DFT results

4H-silicon carbide, substitutional Ca on the Si site (Ca_Si), 4H polytype, charge -1, spin 1/2, on the quasi-cubic site of Si, about Cs symmetry, nucleus: C with 4 Si at 1.87 to 1.89 Å, 2.91 Å from the atom with the most spin, mean of 2 alike
functional: r2SCAN on HSE06 geometries
remark: in a test radical the isotropic part was over 25% off the all-electron value
isotropic ¹³C hyperfine coupling constant: 4.17 MHz
¹³C anisotropic hyperfine parameter b (A∥ = a + 2b): 1.74 MHz

C (Fd-3m), Cd on C's site, charge -1, spin 1/2, about C3v symmetry, nucleus: C with 4 C at 1.54 to 1.57 Å, 4.7 Å from the atom with the most spin, mean of 3 alike
functional: HSE06
isotropic ¹³C hyperfine coupling constant: 4.81 MHz
¹³C anisotropic hyperfine parameter b (A∥ = a + 2b): 0.45 MHz
net spin within the atom's Voronoi cell: 0.004 electrons
s-projected spin magnetization within the atom's PAW sphere: 0.001 electrons
l = 1 component of the spin population in the atom's PAW sphere: 0.002 electrons